Simulation summary

Calculations on the reaction [C5H12O2Si]H* + RuO4 → [C5H12O2Si]ORuO2(OH)* at a full inhibitor layer of trimethoxy(propyl)silane (bound by Si(nPr)(OMe)3 + H* → SiC5H13O2* + CH4O; 2.8 per nm²) on non-crystalline SiO<sub>2</sub> with 4.1 surface OH groups per square nanometer (1.45 nm² supercell) with rev-vdW-DF2//r2SCAN+rVV10 (remark: not checked against measurements; one patch of a glass that a learned potential made; the slab has a lower form) yield a ΔE, separated reactants → adsorbed products of -0.84 eV.
With RPBE//rev-vdW-DF2, we obtain for the reaction Ru(Me-amd)2(CO)2* → Ru(CH3NC(CH3)NCH2)(Me-amd)(CO)2* + H* on Ru(10-15) (Me-amd: N,N'-dimethylacetamidinate) (remark: this method puts whole depositions too far uphill) a reaction energy with each species adsorbed separately of -0.15 eV.
Calculations on CH<sub>3</sub>OH* → CH<sub>3</sub>O* + H* on Ir(111) with RPBE//rev-vdW-DF2 (remark: not checked against measurements) yield a reaction energy with each species adsorbed separately of 0.36 eV.
Calculations on the reaction Mo(NtBu)2(NMe2)2 → Mo(NtBu)(NMe2)2* + NtBu* (Mo(NtBu)2(NMe2)2 = bis(tert-butylimido)bis(dimethylamido)molybdenum) at a full inhibitor layer of bis(dimethylamino)dimethylsilane (bound by SiMe2(NMe2)2 → SiC6H17N2* + ½ H2; 2.0 per nm²), less one molecule per cell, on clean (110) surface of molybdenum (1.54 nm² supercell) with rev-vdW-DF2//r2SCAN+rVV10 (remark: not checked against measurements; the inhibitors move aside, over an unknown barrier) yield a ΔE, separated reactants → adsorbed products of -1.61 eV.
Calculations on the loss of one H atom from adsorbed CH3CNHC to the Rh(111) surface, leaving CH3CNC* and H* with r2SCAN+rVV10//rev-vdW-DF2 (remark: not checked against measurements; the slab's lower magnetic state isn't used) yield a reaction energy with each species adsorbed separately of 0.01 eV.